Compound & Space group & Case & Functional & Remark & Result & experiment \\
\hline
HgInPTe & R3m & - & PET-MAD-S 1.6 (machine-learned potential) & without LO-TO splitting & ω_max(Γ) 297 cm⁻¹ & - \\
tetragonal FeSi2 & - & ε_[001] = -2%, uniaxial & PET-OMat-S (machine-learned potential) & without LO-TO splitting & ω_max(Γ) 559 cm⁻¹ & - \\
wurtzite ZnSe & - & +1% biaxial strain parallel to (11-20) & G0W0+BSE & - & n_BSE(589 nm) 2.702 & unstrained ZnSe (cubic, F-43m): refractive index 2.6 (single crystal, at 633 nm) \\
CaAuB & P-6m2 & - & r2SCAN meta-GGA & - & electronic DOS in a window of about ±0.2 eV centered on the Fermi energy 0.592 states/eV per atom; intraband plasma frequency ωp (isotropic average) 6.549 eV; intraband plasma energy for polarisation parallel to the basal plane 7.613 eV; intraband plasma frequency ωp (E ∥ c) 3.571 eV; direction-averaged resistivity scaling figure of merit (ρ0λ) 9.155 10⁻¹⁶ Ω m²; ab-plane ρ × λ 7.252 10⁻¹⁶ Ω m² & - \\
In6P2AsSb3 & P3m1 & - & SevenNet-l3i5 (machine-learned potential) & - & average volume per atom 31.9 Å³/atom & - \\
bromellite (BeO) & - & +2.25% shear deformation between [1-100] and [11-20] & r2SCAN+D3(BJ)-ATM & - & frequency of the lowest Γ-point optical mode (negative values denote imaginary frequencies) 337.3 cm⁻¹; ⟨ε∞⟩ 2.947; n∞ (orientational average) 1.717 & unstrained BeO (bromellite (wurtzite type), P63mc): refractive index 1.719 (at 589 nm); unstrained BeO (wurtzite, P63mc): electronic permittivity 2.95 \\
Ga3AlN3Sb & Cm & - & HSE06 hybrid DFT & - & average volume per atom 14.5 Å³/atom & - \\
CaZrP2 & R-3m & - & r2SCAN meta-GGA & - & electronic DOS in a window of about ±0.2 eV centered on the Fermi energy 0.113 states/eV per atom; Voigt–Reuss–Hill shear modulus 59.17 GPa; modulus of elasticity (Hill average) 144.4 GPa; second-order elastic constant C11 163.8 GPa; second-order elastic constant C12 42.00 GPa; second-order elastic constant C13 53.04 GPa & - \\
Ga5Al3P8 & P3m1 & - & HSE06 hybrid DFT & - & calculated minimum direct band gap 2.428 eV & - \\
Y3Sc2InN6 & Cmmm & - & HSE06 hybrid DFT & - & calculated minimum direct band gap 1.614 eV & - \\
InSbGeTe4 & R3m & +1% biaxial strain in the (0001) plane & HSEsol+SOC & - & calculated band gap 0.36 eV & - \\
Sc4HfCd & P4/mmm & - & HISS & - & electronic DOS in a window of about ±0.2 eV centered on the Fermi energy 0.918 states/eV per atom & - \\
TaCoNiCu & Pmmm & using the TaRuNiCu cell parameters & PET-OMat-S (machine-learned potential) & without LO-TO splitting & ω_max(Γ) 194 cm⁻¹ & - \\
ZrAl2Si & I4/mmm & - & r2SCAN meta-GGA & - & bulk modulus 118 GPa & - \\
ScI3 & R-3 & - & DFT-LDA & - & average volume per atom 34.7 Å³/atom & - \\
SrAl2SnO6 & R3 & - & DFT (PBEsol) & - & bulk modulus 163 GPa & - \\